Calculated properties

We ran r²SCAN on dangling bond on a silicon atom with two Si and one O nearest neighbors, in the vicinity of the interface of the Si(001)/SiO2/HfO2 stack (0.5 Å into the Si from interface 4, the lower (001) face of Si against SiO2, total charge 0, reaction: Si-H + NH3 → Si-NH2 + H2) (remark: one path at one site in one model; not checked against measurements) and found that its forward activation energy is 2.70 eV.
When an undercoordinated Si atom (two bonds to O, one to Si, one dangling) near the boundary between SiO2 and the (110) surface of Si0.75Ge0.25 strained to a Si substrate (1.4 Å into the amorphous SiO2 from interface 1, total charge 0, reaction: Si• + H2 → Si-H + H) is calculated with RPBE (remark: one path at one site in one model; the released atom ends up bonded, not free; the same calculation in HSE06 missed its lab check), the forward activation energy is 1.04 eV, the reverse activation energy is 1.01 eV and the reaction energy, ΔE is 0.03 eV.
We ran HISS on a Si dangling bond (backed by two Si and one O) near the interface of HfO2 on Si(001) (0.6 Å into the Si from interface 2, the lower (001) face of Si against HfO2, total charge +1, reaction: Si-H + H in a bond of the channel → bare Si + H2) (remark: one path at one site in one model; the same calculation in HSE06 missed its lab check) and found that its forward activation energy is 1.26 eV, its reverse activation energy is 0.82 eV and its reaction energy, ΔE is 0.44 eV.
When a Si dangling bond (backed by three Si, a centre of the Pb family) near the interface of Si2N2O on Si(001) (0.8 Å into the Si from interface 1, total charge 0, reaction: Si• + H2 → Si-H + H) is calculated with RPBE (remark: one path at one site in one model; the released atom ends up bonded, not free; an end point may not be fully relaxed; more than one step, with one saddle converged; the path dips below its start; the same calculation in HSE06 missed its lab check), the forward activation energy is 1.03 eV.
When O-vacancy defect near the interface of an amorphous HfO2 film on amorphous In3GaZn2O8 (6.3 Å into the amorphous In3GaZn2O8 from interface 2, total charge +1, reaction: H in the O vacancy → the vacancy + H on a nearby anion) is calculated with r²SCAN (remark: one path at one site in one model; not checked against measurements), the forward activation energy is 1.31 eV.
We ran RPBE on O-vacancy defect near the interface of an amorphous SiO2 film on amorphous InGaZnO4 (5.9 Å into the amorphous SiO2 from interface 2, total charge 0, reaction: Si-Si + H2O → Si-OH + H-Si) (remark: one path at one site in one model; not checked against measurements) and found that its forward activation energy is 2.00 eV, its reverse activation energy is 1.46 eV and its reaction energy, ΔE is 0.54 eV.
When a Si dangling bond (backed by three O) near the interface of SiO2 on Si(001) (model 2) (2.6 Å into the amorphous SiO2 from interface 1, total charge 0, reaction: Si-H + HF → Si-F + H2) is calculated with HSE06 (remark: one path at one site in one model; not checked against measurements), the forward activation energy is 1.65 eV, the reverse activation energy is 2.75 eV and the reaction energy, ΔE is -1.10 eV.
We ran HISS on an O vacancy near the interface of amorphous HfO2 on amorphous InGa3Zn2O8 (2.5 Å into the amorphous InGa3Zn2O8 from interface 1, total charge 0, reaction: the O vacancy + H2 → 2 H on its cations) (remark: one path at one site in one model; not checked against measurements) and found that its forward activation energy is 1.40 eV, its reverse activation energy is 1.54 eV and its reaction energy, ΔE is -0.15 eV.
When a threefold-coordinated Ga atom with one dangling bond and three N neighbours, near the interface between SiO2 and the polar faces of Al0.25Ga0.75N (0.6 Å into the Al0.25Ga0.75N from interface 1, the metal face, (0001), of Al0.25Ga0.75N against SiO2, total charge +1, reaction: Ga-H + H on an anion → bare Ga + H2) is calculated with HISS (remark: one path at one site in one model; the reactants have a lower arrangement; not checked against measurements), the forward activation energy is 0.45 eV and the reaction energy, ΔE is 0.21 eV.
We ran HISS on the interface of SiO2 on Si0.5Ge0.5(001) (strained to match Si) with a nearby Si dangling bond whose three back bonds go to Ge, O and Si (0.7 Å into the Si0.5Ge0.5 from interface 2, total charge 0, reaction: Si• + H2O → Si-OH + H) (remark: one path at one site in one model; the released atom ends up bonded, not free; not checked against measurements) and found that its forward activation energy is 0.10 eV, its reverse activation energy is 0.99 eV and its reaction energy, ΔE is -0.89 eV.
We ran LC-ωPBE on an N dangling bond (backed by three Ga) near the interface of SiO2 on GaN(1-100) (0.8 Å into the GaN from interface 1, total charge 0, reaction: N• + H2 → N-H + H) (remark: one path at one site in one model; not checked against measurements) and found that its forward activation energy is 0.16 eV.
We ran HSE06 on an N dangling bond (backed by two Si) near the interface of Si3N4 on the polar faces of Al0.25Ga0.75N (3.3 Å into the amorphous Si3N4 from interface 1, the metal face, (0001), of Al0.25Ga0.75N against Si3N4, total charge 0, reaction: N-H + H′2 → N-H′ + HH′) (remark: one path at one site in one model; not checked against measurements) and found that its forward activation energy is 1.81 eV, its reverse activation energy is 1.81 eV and its reaction energy, ΔE is 0.00 eV.
When a threefold-coordinated Si atom bonded to two Ge and one Si close to the interface between a HfO2/SiO2 bilayer and Si0.75Ge0.25(001) epitaxially strained to Si (0.6 Å into the Si0.75Ge0.25 from interface 4, the lower (001) face of Si0.75Ge0.25 against SiO2, total charge 0, reaction: Si• + HF → Si-F + H) is calculated with HISS (remark: one path at one site in one model; a route with other bond changes is lower; the released atom ends up bonded, not free; not checked against measurements), the forward activation energy is 1.86 eV and the reverse activation energy is 1.82 eV.
When a regular Al-O bond near the interface of amorphous Al2O3 on amorphous InGaZnO4 (0.3 Å into the amorphous InGaZnO4 from interface 1, total charge 0, reaction: among the atoms of Al-O + H2, a step that breaks In-O, Zn-O, Zn-O and H-H and forms Zn-O, Zn-H, Zn-O and O-H) is calculated with r2SCAN+rVV10 (remark: one path at one site in one model; a more direct path may be much lower; not checked against measurements), the forward activation energy is 1.79 eV and the reverse activation energy is 0.93 eV.
When a regular In-O bond near the interface of amorphous HfO2 on amorphous InGaZn4O7 (0.7 Å into the amorphous InGaZn4O7 from interface 2, total charge 0, reaction: among the atoms of In-O + H2O, a step that breaks Zn-O, O-Hf, Hf-O, Hf-O and O-H and forms In-O, Zn-O, Hf-O and O-H) is calculated with HSE06 (remark: one path at one site in one model; a more direct path may be much lower; not checked against measurements), the forward activation energy is 0.56 eV and the reverse activation energy is 0.44 eV.
We ran r2SCAN+rVV10 on an O vacancy close to the o-HfO2(100)/a-SiO2 heterointerface (0.7 Å into the orthorhombic HfO2 from interface 1, total charge 0, reaction: among the atoms of the O vacancy + H2, a step that breaks O-Si and forms Hf-O and Hf-H) (remark: one path at one site in one model; a more direct path may be much lower; the start was held apart, and is no minimum; a doubtful saddle; no saddle lies above both ends; not checked against measurements) and found that its forward activation energy is 0.00 eV.
When an N dangling bond (backed by two Si) near the interface of Si3N4 on Si(001) (0.1 Å into the amorphous Si3N4 from interface 1, total charge 0, reaction: N• + H2 → N-H + H) is calculated with HSE06 (remark: one path at one site in one model; the released atom ends up bonded, not free; a carrier stays in the bands, so the reacting atoms have another charge; not checked against measurements), the forward activation energy is 0.61 eV, the reverse activation energy is 1.37 eV and the reaction energy, ΔE is -0.76 eV.
We ran HISS on a regular O atom near the interface of amorphous Al2O3 on amorphous InGa3Zn2O8 (4.0 Å into the amorphous InGa3Zn2O8 from interface 1, total charge +1, reaction: O-H → H on another O, sought towards the channel's middle) (remark: one path at one site in one model; not checked against measurements) and found that its forward activation energy is 0.07 eV.
We ran HISS on an O vacancy near the a-HfO2/monolayer-MoS2 interface (1.1 Å into the amorphous HfO2 from interface 1, total charge +1, reaction: H in the O vacancy → the vacancy + H on a nearby anion) (remark: one path at one site in one model; may include a change elsewhere in the stack; not checked against measurements) and found that its forward activation energy is 0.99 eV, its reverse activation energy is 0.28 eV and its reaction energy, ΔE is 0.71 eV.
When an N(Si)2 dangling-bond defect near the interfaces of Si3N4 with the polar faces of GaN (5.5 Å into the amorphous Si3N4 from interface 1, the Ga face, (0001), of GaN against Si3N4, total charge 0, reaction: N• + H2 → N-H + H) is calculated with LC-ωPBE (remark: one path at one site in one model; an end point may not be fully relaxed; more than one step, with one saddle converged; not checked against measurements), the forward activation energy is 0.10 eV.
When a C dangling bond back-bonded to three Si atoms near the SiO2/4H-SiC(11-20) interface (0.8 Å into the 4H-SiC from interface 2, total charge 0, reaction: C• + H2 → C-H + H) is calculated with r2SCAN+rVV10 (remark: one path at one site in one model; the same calculation in HSE06 missed its lab check), the forward activation energy is 0.88 eV, the reverse activation energy is 0.59 eV and the reaction energy, ΔE is 0.29 eV.
We ran HSE06 on a Ge dangling bond back-bonded to three Ge atoms near the GeO2/Ge(001) interface (1.5 Å into the Ge from interface 2, total charge 0, reaction: Ge-H → H in one of that atom's back bonds) (remark: one path at one site in one model; the bonds that change differ from those named; not checked against measurements) and found that its forward activation energy is 1.10 eV, its reverse activation energy is 0.42 eV and its reaction energy, ΔE is 0.69 eV.
We ran RPBE on an As dangling bond (backed by one Al, one Ga and one In) near the interface of Al2O3 on As-terminated In0.5Ga0.5As(001) (1.1 Å into the In0.5Ga0.5As from interface 1, the upper As-terminated (001) face of In0.5Ga0.5As against Al2O3, total charge 0, reaction: among the atoms of As• + HF, a step that breaks F-H and forms As-H) (remark: one path at one site in one model; a more direct path may be much lower; not checked against measurements) and found that its forward activation energy is 0.05 eV and its reverse activation energy is 0.71 eV.
When a regular Al-O bond near the interface of Al2O3 on Ga-terminated GaAs(001) (1.2 Å into the amorphous Al2O3 from interface 1, the upper cation-terminated (001) face of GaAs against Al2O3, total charge 0, reaction: Al-O + H2O → Al-OH + H-O) is calculated with HISS (remark: one path at one site in one model; not checked against measurements), the forward activation energy is 1.10 eV, the reverse activation energy is 0.14 eV and the reaction energy, ΔE is 0.95 eV.